cleavage of the Si–O bond in Si(OH)3-OH by aqueous HF2⁻, 4 additional explicit waters, etchant concentration 1 mol/L, associative mechanism, alternative to the lowest-energy path located by r2SCAN-D4/SMD//B3LYP-D4 (remark: this method missed its lab check) => Gibbs free energy barrier at 25 °C (largest rise from the reactants or any preceding minimum) 54.6 kJ mol⁻¹
breaking of the Si-O bond in a cluster model of SiO2, Si(OH)F2-OSiH3, on reaction with H3PO4 in the aqueous phase, microsolvated with 1 extra H2O, 1 mol·L⁻¹ etchant, associative (via adduct) by PBE0-D3(BJ)/SMD//B3LYP-D4 (remark: this method missed its lab check) => Gibbs free energy barrier at 25 °C (largest rise from the reactants or any preceding minimum) 55.0 kJ mol⁻¹, log10 of the per-bond transition state theory rate in s⁻¹ at 25 °C in 1 M etchant 3.2
Ge–Ge scission by F⁻ in aqueous media (germanium modeled as the Ge(OH)F2–GeH3 cluster), 1 M etchant, 3 more waters treated explicitly, associative channel by ωB97M-V/SMD//B3LYP-D4 (remark: this method missed its lab check; B3LYP-D4 and ωB97M-V disagree, so the saddle may be misplaced; ωB97M-V's barriers for Ge and SiGe are far above those from measured etch rates) => Gibbs free energy barrier at 25 °C (largest rise from the reactants or any preceding minimum) 139.5 kJ mol⁻¹, log10 of the per-bond transition state theory rate in s⁻¹ at 25 °C in 1 M etchant -11.7, log_10 of the second-order transition-state theory rate constant per bond in M⁻¹ s⁻¹ (25 °C, dilute limit) -11.7
In-As bond breaking by OH⁻(aq) in InAs modeled as an In(OH)2(H2O)-AsH2 cluster, explicit solvation by 6 extra waters, 1 molar etchant, hydrolytic mechanism by PBE0-D3(BJ)/SMD//B3LYP-D4 (remark: this method missed its lab check; the metal has fewer neighbors than in many solids, so may react far more easily than its film; the metal may hold too few waters; ωB97M-V's barriers on metals are below measured ones) => Gibbs free energy barrier at 25 °C (largest rise from the reactants or any preceding minimum) 108.7 kJ mol⁻¹, log10 of the per-bond transition state theory rate in s⁻¹ at 25 °C in 1 M etchant -6.2
Si–H oxidation in Si(GeH3)3–H (SiGe cluster model) by H2SO5(aq), 3 additional explicit water molecules, 1 M preassociated etchant, single-step oxidation by ωB97M-V/C-PCM//B3LYP-D4 (remark: this method missed its lab check; B3LYP-D4 and ωB97M-V disagree, so the saddle may be misplaced; probably too high, as this functional overestimates saddles with a long O-O bond) => Gibbs free energy barrier at 25 °C (largest rise from the reactants or any preceding minimum) 155.4 kJ mol⁻¹, decadic logarithm of the Eyring–Polanyi rate per bond in s⁻¹ at 25 °C with the pre-formed etchant complex at 1 mol dm⁻³ -14.4
aqueous cleavage of the Si-H bond of SiF3-H by OH⁻ with N(CH3)4⁺, 3 extra explicit H2O, [preassociated etchant] = 1 M, associative alternative to the lowest-energy path found by r2SCAN-D4/SMD//B3LYP-D4 (remark: this method missed its lab check; rough, as a constrained structure stands in for a saddle) => Gibbs free energy barrier at 25 °C (largest rise from the reactants or any preceding minimum) 86.5 kJ mol⁻¹
aqueous cleavage of the Si-O bond of Si(OH)-O at a corner of the cage Si4O6, whose other corners bear H (a cluster model of SiO2) by water (helped by H3PO4), 1 M etchant, 3 more waters treated explicitly, associative channel by PBE0-D3(BJ)/SMD//B3LYP-D4 (remark: this method missed its lab check) => Gibbs free energy barrier at 25 °C (largest rise from the reactants or any preceding minimum) 57.7 kJ mol⁻¹, log10 of the per-bond transition state theory rate in s⁻¹ at 25 °C in 1 M etchant 2.7
Si-N bond breaking by 2 HF (aqueous, Si3N4 cluster model Si(NH2)(OH)2-N(SiH3)2), 3 extra explicit H2O, [preassociated etchant] = 1 M, associative alternative to the lowest-energy path found by ωB97M-V/C-PCM//B3LYP-D4 (remark: this method missed its lab check; ωB97M-V's Si-N barriers are far below those from measured etch rates) => Gibbs free energy barrier at 25 °C (largest rise from the reactants or any preceding minimum) 36.9 kJ mol⁻¹
H2PO4⁻-induced Si–O bond scission in Si(CH3)(OH)2–OSi(OH)3 (low-k OSG cluster model) in aqueous solution, 1 M etchant, 3 more waters treated explicitly, associative channel by ωB97M-V/C-PCM//B3LYP-D4 (remark: this method missed its lab check) => Gibbs free energy barrier at 25 °C (largest rise from the reactants or any preceding minimum) 90.6 kJ mol⁻¹, log10 of the per-bond transition state theory rate in s⁻¹ at 25 °C in 1 M etchant -3.1
aqueous cleavage of the Si-Si bond of SiH(OH)-SiH2 in the ring SiH(OH)(SiH2)5 (a cluster model of amorphous silicon) by HF, 1 M etchant, 3 more waters treated explicitly, associative channel by ωB97M-V/SMD//B3LYP-D4 (remark: this method missed its lab check) => Gibbs free energy barrier at 25 °C (largest rise from the reactants or any preceding minimum) 76.8 kJ mol⁻¹, log10 of the per-bond transition state theory rate in s⁻¹ at 25 °C in 1 M etchant -0.7, log_10 of the second-order transition-state theory rate constant per bond in M⁻¹ s⁻¹ (25 °C, dilute limit) -0.7
aqueous oxidation of the Si-H bond of SiH2(NH2)-H (a cluster model of hydrogen-rich nitride or polysilazane) by peracetic acid, microsolvated by 3 additional H2O, c(etchant) = 1 mol/L, oxidation in multiple steps by PBE0-D3(BJ)/SMD//B3LYP-D4 (remark: this method missed its lab check; probably overstates the barrier, as another protonated group would leave first) => Gibbs free energy barrier at 25 °C (largest rise from the reactants or any preceding minimum) 48.2 kJ mol⁻¹, log10 of the per-bond transition state theory rate in s⁻¹ at 25 °C in 1 M etchant 4.3
Si–N bond-breaking reaction of Si(NHSiH3)2(OH)-NHSiH3 (a cluster representing silicon nitride) with F⁻ and NH4⁺ in water, 3 extra explicit H2O, [preassociated etchant] = 1 M, associative alternative to the lowest-energy path found by ωB97M-V/SMD//B3LYP-D4 (remark: this method missed its lab check; ωB97M-V's Si-N barriers are far below those from measured etch rates) => Gibbs free energy barrier at 25 °C (largest rise from the reactants or any preceding minimum) 46.8 kJ mol⁻¹